Calculated properties

Formula; Space group; Case; Functional; Remark; Result
(101)-oriented alpha-cristobalite SiO2 with 4.9 Q3 Si-OH surface sites per nm²; -; "band of the O-C stretch of CH3 bonded to O (mixed with the bend of OH bonded to Hf and Si; the lower in wavenumber of 2 such; one mode per cell) at the reacting site after the step O-Hf(OMe)3* + H2S → O-Hf(OMe)2(SH)* + MeOH (earlier: Hf(OMe)4 monomer binds at O-H and loses OMe as MeOH), 1.6 nm² cell"; r²SCAN+rVV10; "not checked against measurements; the product may have lower forms"; infrared intensity (per cell, field normal to the surface) 0.0 km/mol
SiH2(NHtBu)2 adsorbed on hydroxylated bixbyite In2O3(111), with 3.4 bridging OH per nm²; -; coverage 0.56 per nm², reacted: split into SiC8H21N2 (on O) and H (on O), 1 Si-H bond opened; RPBE-D3//r²SCAN+rVV10; "not checked against measurements; electrons probably enter the slab's conduction band, so it's sensitive to the cell and method; other products may be lower"; reactive adsorption energy from the gas (negative if exothermic) -2.26 eV
Hf2Si2O5N2 glass; -; reaction Si-N + HCl → Si-Cl + H-N of one molecule with one Si-N bond, at one 1.78 Å bond picked for a low product and as typical, with the attacked Si bonded to 3 O and 1 N, and the leaving N to 3 Si at angles of 116° and 120° to the bond, in the product; r²SCAN+rVV10; "a learned potential made the glass; the molecule falls apart with no barrier"; "distance from the attacked Si to the leaving N 3.51 Å; distance from the attacked Si to the molecule's Cl 2.00 Å; distance from the molecule's Cl to the transferred H 2.43 Å; distance from the leaving N to the transferred H 1.02 Å"
clean (001) face of HfO2 in the monoclinic phase; -; "F atom (bonded to C; F-C 1.43 Å; one of 2 alike) of intact adsorbed hexafluorobutadiene, coverage 0.95 per nm²"; r²SCAN+rVV10; "the surface is metastable, as it has a lower form; at best metastable, as a reacted form is lower; a bond of the surface opens"; height above the adsorbate-free surface's top heavy atom 1.4 Å
the aqueous cleavage of the Ge-Ge bond of Ge(OH)-Ge at a corner of a ten-atom cage cut from germanium and capped with H, as on a (111) face (a cluster model of germanium) by OH⁻; -; 3 further explicit waters, etchant at 1 mol/L, direct path with no adduct; PBE0-D3(BJ)/SMD//B3LYP-D4; "this method missed its lab check; the change with temperature is unreliable; ωB97M-V's barriers for Ge and SiGe are far above those from measured etch rates"; log10 of the Eyring rate per bond in s⁻¹ (80 °C, 1 mol/L of etchant) -2.4
intermediate of the gas-phase ligand exchange Hf(N(CH3)2)3Cp + AlH3 → HfH(N(CH3)2)2Cp + AlH2(N(CH3)2); -; singlet, with both the old and the new bonds; ωB97X-D3(BJ); -; "Hf-N distance (bond that the reaction breaks) 2.27 Å; Hf-N Mayer bond order (bond that the reaction breaks) 0.52; Al-H distance (bond that the reaction breaks) 1.66 Å; Al-H Mayer bond order (bond that the reaction breaks) 0.58; Hf-H distance (bond that the reaction forms) 2.11 Å; Hf-H Mayer bond order (bond that the reaction forms) 0.36"
S at the coincidence boundary between Ru (0001) and WC-prototype TaN (0001) terminated by N; -; one solute atom per 1.01 nm², matched at 16:13 surface cells, rotated by 13.9°, TaN strained by 2.2% and 2.2%; DFT (PBEsol); "not checked against measurements; an idealized interface, with no sites tried inside the TaN"; segregation energy from a substitutional site in bulk Ru (negative if bound) (most stable site) -1.89 eV
amorphous In-Ga mixed oxide with a molar In-to-Ga ratio of 1:5; -; "O atom (bonded to 3 Ga; 3.63 Å from the defect) at interstitial H (charge -1; as a hydroxyl; nearest metals Ga at 2.3 Å, Ga at 2.5 Å, Ga at 2.6 Å, Ga at 2.7 Å and Ga at 2.7 Å)"; HSE06 on r²SCAN geometries; "such values missed their lab check; a learned potential made the glass; metals trap two of the electrons, and in HSE06 such forms are almost never as stable as charge +1; includes a lasting rearrangement of the glass"; quadrupole coupling C_Q of ¹⁷O 7.15 MHz
tritantalum pentanitride; Cmcm; Li_Ta, on the 4c site with 6 N neighbours at a mean 2.08 Å; DD-RSH-CAM; this charge state isn't settled; "distance from the Li atom to its nearest neighbour, N (charge +2) 2.00 Å; displacement of the Li atom from the lattice site (charge +2) 0.71 Å; distance from the Li atom to its nearest neighbour, N (charge +1) 2.08 Å; displacement of the Li atom from the lattice site (charge +1) 0.36 Å; distance from the Li atom to its nearest neighbour, N (charge -4) 2.08 Å; displacement of the Li atom from the lattice site (charge -4) 0.04 Å"
a single Ti adatom at a B step (with a triangular microfacet) of Ti(0001); -; -; transition-state theory on RPBE with PBEsol's prefactor; "the same calculation in r2SCAN+rVV10 missed its lab check on barriers; functionals disagree on its spin; only a scale, as the barrier is under 3 kT"; rate per path of hopping along the step's foot (400 °C) 1.8e+11 s⁻¹
surface reaction CH2C(O)CCHCHC(ads) + O(ads) → CHC(O)CCHCHC(ads) + OH(ads) on Pt(111); -; -; rev-vdW-DF2; this method missed its lab check; activation barrier from the separately adsorbed reactants 1.25 eV
extra Co atom in phosphosilicate glass with one P to eight Si; -; charge -1, Fermi level at mid-gap, mean over cells' lowest sites; PBEsol on r²SCAN geometries; "not checked against measurements; the glass is a bond-switching model"; "solution energy (against bulk Co) 4.49 eV; solution energy (against a free Co atom) -1.33 eV"
CuSbP2S6 monolayer, CuInP2S6 structure type; -; relaxed from a polar start, dipole pointing up; DFT (PBEsol); "the same calculation in r2SCAN+rVV10 missed its lab check; another form is lower than the polar one"; height of the mobile cation above the layer's middle 1.345 Å
gaseous CrO2(OH)(OiPr); -; name: hydroxo(isopropoxo)dioxochromium; ωB97M-V//ωB97X-D3(BJ); -; "O 2p share of the orbital emptied by vertical ionization 73 %; C 2p share of the orbital emptied by vertical ionization 17 %; H 1s share of the orbital emptied by vertical ionization 6 %; root-mean-square radius of the orbital emptied by vertical ionization 1.8 Å"
amorphous In-Ga-Zn oxide (In:Ga:Zn = 2:3:1); -; "O atom (bonded to 1 In and 2 Ga; to 2 In and 1 Ga without the defect; 2.47 Å from the defect) at interstitial H (charge -1; as H on metal; nearest metals In at 1.8 Å, In at 2.1 Å, Ga at 2.7 Å, Ga at 2.8 Å and In at 3.2 Å)"; HSE06 on r²SCAN geometries; "such values missed their lab check; a learned potential made the glass; the structure isn't a minimum in HSE06; usually not the lowest form at this charge; includes a lasting rearrangement of the glass"; quadrupole coupling C_Q of ¹⁷O 5.18 MHz
the aqueous cleavage of the Si-O bond of Si(OH)3-OAl(OH)3⁻ (a cluster model of a silicate of Al) by F⁻; -; 3 further explicit waters, etchant at 1 mol/L, an alternative to the lowest path found, associative path; LC-ωPBE-D3(BJ)/SMD//B3LYP-D4; "this method missed its lab check; continuum solvation is poor at so high a charge; the metal has fewer neighbors than in many solids, so may react far more easily than its film; the metal may hold too few waters; forms with a further bridge, which can be much lower, were left out"; Gibbs energy barrier at 25 °C (largest rise from the reactants or any minimum reached first) 108.9 kJ/mol
polar orthorhombic (Pca21) Hf0.5Zr0.5O2 with La on 3.12% of the cation sites and H on 1.56% of the anion sites; -; stress-free, one quasi-random Zr16Hf15LaO63H cell, single domain, axis 1 the long one and 3 along the polarization as counted from fluorite; DFT-LDA; not checked against measurements; "piezoelectric constant e33 -1.64 C/m²; piezoelectric constant e31 -1.24 C/m²; piezoelectric constant e32 -1.51 C/m²; piezoelectric constant e15 -0.17 C/m²; piezoelectric constant e24 0.70 C/m²"
bare W(110) surface; -; one impact of a neutral 25 eV Xe atom, incident along the normal, aimed at a point 0.1 Å from the highest W atom, on a line that passes 0.10 Å from W at the top and 1.48 Å from W 2.1 Å below the top, slab at 0 K, depths below the host's highest atom, negative above it; r²SCAN molecular dynamics; one trajectory, not a mean; "kinetic energy of the slab (at 1.3 fs) 0.00 eV; kinetic energy of the slab (at 11.6 fs) 0.00 eV; kinetic energy of the slab (at 22.3 fs) 0.00 eV; kinetic energy of the slab (at 33 fs) 0.00 eV; kinetic energy of the slab (at 44.1 fs) 0.12 eV; kinetic energy of the slab (at 54.9 fs) 6.37 eV"
fragmentation of adsorbed CH3C(CH3)CH3 into adsorbed CH3C(CH2)CH3 and one hydrogen adatom on the Si-terminated (112) face of tetragonal WSi2 with silicon predeposited at an areal density of 14.5 atoms/nm²; -; 1.24 nm² cell; RPBE//rev-vdW-DF2; "not checked against measurements; the surface itself rearranges; the layer rearranges into a lower form than its reference; an adsorbed state may be short-lived; the search may have missed a lower arrangement of the layer"; reaction energy (each species adsorbed separately) -0.30 eV
bare InAs(111)B surface in its (2×2) phase; -; reaction HCl(g) → Cl* + H* (dissociative adsorption) at two atoms of one trimer (bare As and bare As), 1.92 nm² cell; transition-state theory on rev-vdW-DF2//r²SCAN+rVV10; "r2SCAN+rVV10 missed its lab check on barriers; a lower path may exist"; "log10 of the rate of crossing the barrier in s⁻¹ (from the gas at 1 Torr, per free site, 400 °C) -3.6; log10 of the rate of crossing the barrier in s⁻¹ (from the gas at 1 Torr, per free site, 550 °C) -2.3; log10 of the rate of crossing the barrier in s⁻¹ (from the gas at 1 Torr, per free site, 700 °C) -1.4; log10 of the rate constant of crossing the barrier in s⁻¹ (from the adsorbed state, 400 °C) 3.7; log10 of the rate constant of crossing the barrier in s⁻¹ (from the adsorbed state, 550 °C) 5.3"
SiH3Cl adsorbed on Si-terminated NiSi2(111) precovered with 15.6 Ni per nm²; -; 1.15 nm² cell; rev-vdW-DF2; this method missed its lab check on clean surfaces; adsorption energy (negative if bound) -1.80 eV
bare TiN(100); -; ordered monolayer of the alcohol C10H5F17O (R-OH → RO* + ½ H2, R = 1H,1H,2H,2H-perfluorodecyl), 3.74 molecules per nm², 2 per cell; rev-vdW-DF2; -; "number of gauche bonds in the tails 0 per cell; mean number of bonds to the surface 1 per molecule; mean bond length from the molecule's O to the surface's Ti 1.84 Å"
amorphous In-Ga-Zn oxide (In:Ga:Zn = 3:1:1); -; "O atom (neighbours In at 2.08 Å (which has 5 O), In at 2.22 Å (6 O), In at 2.44 Å (5 O), In at 2.52 Å (5 O); 3.9 Å from the defect) at an O vacancy holding two H (charge 0; as two H on metals; the missing O was bonded to 3 In and 1 Zn; nearest metals In at 2.1 Å, In at 2.1 Å, Zn at 2.3 Å, In at 2.5 Å and Zn at 2.9 Å)"; LAK ΔSCF on r²SCAN geometries; "not checked against measurements; a learned potential made the glass"; core-level O 1s binding-energy shift (relative to its element's mean in the defect-free film) -0.58 eV
the gas-phase dissociative ionization e⁻ + GaCpMe2 → GaCpMe + CH3⁺ + 2 e⁻; -; -; CCSD(T)//ωB97X-D3(BJ); not checked against measurements; thermochemical threshold energy at 0 K 12.96 eV